Computed values

diamond-cubic germanium in Fd-3m, Li_i center, experimental lattice constant, charge state +1, T_d symmetry by RPBE → mean distance from Li to 4 Ge neighbours (for the defect's Li, 64-site cell, one k-point) 2.540 Å
reaction of adsorbed Rh(CH2CHCH2)(CO)2 with adsorbed H to give adsorbed Rh(CO)2 and adsorbed CH3CHCH2 on Rh(211) pre-covered with 11.2 H atoms per nm², surface cell area 1.07 nm² by harmonic transition-state theory on rev-vdW-DF2 (remark: this method missed its lab check on clean surfaces' barriers; the layer rearranges into a higher form than its reference, and a lower one may exist; the barrier may be too low, as DFT didn't follow the whole path; DFT didn't follow the whole path; may be too fast, as any rise to the separated fragments isn't counted) → log10 of the forward rate constant in s⁻¹ (200 °C, per site at unit coverages) 4.2, log10 of the forward rate constant in s⁻¹ (300 °C, per site at unit coverages) 5.9, log10 of the forward rate constant in s⁻¹ (400 °C, per site at unit coverages) 7.0
zinc-blende ZnS in F-43m, S on Zn's site, charge +2, Cs symmetry, local vibrational mode: the highest of 3 found about its light atoms, mainly a stretch of S-S by HSE06 at r2SCAN's lattice (remark: the structure may be metastable in r2SCAN; the ground state's spin is unsure; the defect has a further local mode, which wasn't calculated) → harmonic wavenumber (64-site cell, one k-point) 539 cm-1
hafnon (hafnium silicate), Ni_Hf center by HSE06 (remark: a charge may not be stable; this method missed its lab check) → highest stable charge 2 e
gas-phase silylation WH2Cp2 + Si2Cl6 → WH(SiCl3)Cp2 + SiHCl3 by ωB97X-D3(BJ) → reaction entropy at 298 K and 1 bar -2.1 J/(mol K), zero-point contribution to the reaction enthalpy 3.6 kJ/mol
YAG (YAG), Ir_Al center, Wyckoff 16a site with 6 O neighbours, mean distance 1.92 Å, chemical potentials set to the elemental phases by rev-vdW-DF2 with HSE06 band edges (remark: not checked against measurements) → formation energy with Fermi level in mid gap 7.34 eV, most stable charge with Fermi level in mid gap 0.00 e
Cu at the coincidence interface of Rh(111) with N-terminated wurtzite AlN(000-1), one solute atom per 0.75 nm², matched at 4:3 surface cells, rotated by 30°, AlN strained by -0.1% and -0.1% by r²SCAN (remark: not checked against measurements; an idealized interface, with no sites tried inside the AlN; includes a transfer of charge that parted faces wouldn't have) → free-surface segregation energy from a substitutional site in bulk Rh (negative if bound) (solute on the AlN fracture surface) -0.42 eV
solution-phase equilibrium [Ru(C2H3O2)(H2O)5]⁺ ⇄ [Ru(C2H3O2)(OH)(H2O)4] + H⁺ (solvent: water), ligand, in any protonation state: acetate by r2SCAN-D4/SMD//B3LYP-D4 with no outer waters and a literature proton hydration energy (remark: the same calculation in ωB97M-V/SMD missed its lab check; the method's mean absolute error on like measurements is 4.0 log units) → pKa at 25 °C 10.8
a-In–Ga–Zn–O with cation ratio In:Ga:Zn = 1:3:6, O atom (bonded to 2 Ga and 2 Zn at 1.90 to 2.26 Å), pristine structure from quench run 5 by LAK on r2SCAN geometries (remark: such values missed their lab check; a learned potential made the glass) → quadrupole coupling C_Q of ¹⁷O 2.43 MHz
aqueous conversion of [Sn(C6H4O2)(OH)]⁻ (distorted trigonal pyramidal, singlet, ligand bound by 2 phenolic O) to [Sn(C6H5O2)(OH)2]⁻ (trigonal pyramidal, singlet, ligand bound by 1 phenolic O, protonated at phenolic O), balanced by liquid water; ligand, in any protonation state: catecholate by ωB97M-V/SMD//B3LYP-D4 with no outer waters (remark: not checked against measurements) → standard Gibbs energy change at 25 °C 29.1 kJ/mol
monoclinic hafnium oxide in P21/c, Ti_Hf–H_i complex, spin-polarized, total moment 0 μB at charge state -1 and 1 μB at charge state -2, not the lowest-energy structure but a metastable one at charge state -1 by HSE06 (remark: one charge is never the lowest (negative U); the pair isn't bound at some charges; the host also self-traps holes; such barriers missed their lab check, and real ones can be far lower) → classical capture barrier from the configuration-coordinate curves (hole capture at charge -2) 2.48 eV, Marcus capture barrier (hole capture at charge -2) 1.93 eV
amorphous In-Ga-Zn oxide (In:Ga:Zn = 2:1:1), In atom (bonded to 5 O; 2.15 Å from the defect) at an O vacancy with one H 3.7 Å away (charge -1; as H on metal; the missing O was bonded to 1 In, 1 Ga and 1 Zn; the metals nearest to the vacant site are In at 2.2 Å, In at 2.6 Å, Ga at 3.3 Å, Zn at 3.6 Å and Ga at 3.8 Å) by r²SCAN (remark: such values missed their lab check, which had only other elements; a learned potential made the glass; it may ionize in a larger cell; metals trap two of the electrons, and in HSE06 such forms are almost never as stable as charge +1; includes a lasting rearrangement of the glass) → quadrupole coupling C_Q of ¹¹⁵In 306 MHz, field-gradient asymmetry η 0.68
4H-silicon carbide in P63mc, B_C–F_i complex, 4H polytype, charge -1, spin 1/2, on the quasi-cubic site of C, about Cs symmetry, nucleus: C with 4 Si at 1.86 to 1.93 Å, 4.49 Å from the atom with the most spin by r2SCAN on HSE06 geometries (remark: this charge is never the stable one; in a test radical the isotropic part was over 25% off the all-electron value) → isotropic ¹³C hyperfine coupling a 5.38 MHz, axial ¹³C hyperfine coupling b (A∥ = a + 2b) 1.90 MHz
ZnO:Mo (P63mc, [Mo] = 2.6×10²¹ cm⁻³, 6.25% of Zn sites), neutral-dopant supercell, cell held at the pristine r2SCAN lattice, mirror-only site symmetry, spin-orbit coupling omitted by r²SCAN (remark: not checked against measurements; another form is close in energy, and other methods may prefer it; the Fermi level is uncertain) → Fermi level above the conduction band edge 1.712 eV
the aqueous cleavage of the Si-Si bond of Si(OH)3-SiH2F (a cluster model of silicon) by water, 3 further explicit waters, in pure water, associative path by LC-ωPBE-D3(BJ)/SMD//B3LYP-D4 (remark: this method missed its lab check; the change with temperature is unreliable) → log10 of the Eyring rate per bond in s⁻¹ (80 °C, in pure water) -5.4, log10 of the Eyring rate per bond in s⁻¹ (160 °C, in pure water) -3.8
gaseous V(NtBu)F3, name: (tert-butylimido)trifluorovanadium by r2SCAN-D4//ωB97X-D3(BJ) (remark: not checked against measurements; the double hybrid and the other functionals disagree) → vertical ionization energy 10.12 eV
bare CoSi2(111), ending in a Si-Co-Si trilayer, I atom (bonded to Si, and to Co of the surface) of intact adsorbed SiI4, coverage 0.91 per nm² by r2SCAN ΔSCF on r2SCAN+rVV10 geometries (remark: not checked against measurements; at best metastable, as a reacted form is lower) → core-level I 3d5/2 binding-energy shift (relative to I bonded to Si in gaseous SiI4, after adding the adsorbate-free surface's work function) -1.16 eV, initial-state part of the I 3d5/2 shift (relative to I bonded to Si in gaseous SiI4, after adding the adsorbate-free surface's work function) 1.47 eV, final-state (screening) part of the I 3d5/2 shift (relative to I bonded to Si in gaseous SiI4, after adding the adsorbate-free surface's work function) -2.63 eV
MoS2 (2H polytype, P63/mmc) containing 7.7×10²⁰ Si atoms per cm³ on 2.08% of its S lattice sites, bulk layered compound, periodic impurities in the neutral charge state, lattice vectors from r2SCAN+rVV10 before doping, SOC off by r2SCAN on r2SCAN+rVV10 geometries (remark: not checked against measurements) → shift of the conduction band edge on doping (aligned at the host's cores) 0.014 eV, spectral weight kept by the conduction band edge 95 %, share of the conduction band edge on Si 0.1 %
the reaction Al(N(CH3)2)3Cl* → Al(N(CH3)2)3* + Cl* on Al/Cu-terminated θ-CuAl2(101) by harmonic transition-state theory on rev-vdW-DF2 (remark: this method missed its lab check on barriers) → log10 of the backward rate constant in s⁻¹ (300 °C, per site at unit coverages) 4.5
a 4-atom Mn cluster on monolayer MoSe2, lowest form found, unreacted with the surface by HSE06+D3(BJ)//r2SCAN+rVV10 (remark: the same calculation in r2SCAN+rVV10 missed its lab check) → binding energy per atom against isolated adatoms (positive if bound) 0.56 eV, binding energy per atom against free atoms (positive if bound) 1.35 eV
a-In–Ga–Zn–O with cation ratio In:Ga:Zn = 2:3:1, O atom (bonded to 1 In and 2 Ga; 3.39 Å from the defect) at an O vacancy (charge 0; the missing O was bonded to 2 In, 1 Ga and 1 Zn; nearest metals In at 1.9 Å, Ga at 2.2 Å, Zn at 2.4 Å, In at 2.8 Å and Ga at 3.5 Å) by LAK on r2SCAN geometries (remark: such values missed their lab check; a learned potential made the glass) → quadrupole coupling C_Q of ¹⁷O 5.62 MHz
non-polar orthorhombic (Pbcn) HfO2 with Y on 6.25% of the cation sites and Mo on 3.12% of the cation sites, stress-free, one quasi-random Hf29Y2MoO64 cell by LDA (remark: not checked against measurements) → energy relative to the polar Pca21 phase 119.9 meV per formula unit
surface dissociation of Al(C2H5)(acac)* into Al(C2H5)* and acac* on Al-terminated NiAl(100), acac: acetylacetonate by RPBE//rev-vdW-DF2 (remark: the saddle has no imaginary mode on a rigid slab) → activation barrier from the adsorbed reactant 0.61 eV
Si0.5Ge0.5(100)-(2×1) with one F per dimer atom, etch step H(g) → H (on its neighbour Si), with the surface's Ge-Si parted (the first reaction of H• near the Ge-Si dimer bond of (*Si)2(*SiF)GeF), near the site: one Si atom starts bonded to F at 1.59, Ge at 2.38, Ge at 2.39, Ge at 2.46 Å, 1.22 nm² cell by r2SCAN+rVV10 (remark: its electronic state is in doubt; one random arrangement of the alloy) → zero-point correction to the reaction energy (from the separated reactants to the product) 0.20 eV